Simulation summary

r2SCAN meta-GGA gives the (112̄0) facet of TiGe₂ (titanium digermanide) (space group P6₂22) a surface energy of 1.4 J/m2.
r2SCAN meta-GGA predicts that the (210) surface of InTe (space group Fm-3m) (remark: perhaps lowered by a distortion) has a surface energy of 0.3 J/m2.
r2SCAN+rVV10 predicts that the (01-13) surface of SrCaIn4Sb2As2 (space group P-3m1) has a surface energy of 0.7 J/m2.
r2SCAN+U gives the (012) surface of monoclinic FePO4 (space group P21/c) a surface energy of 0.8 J/m2.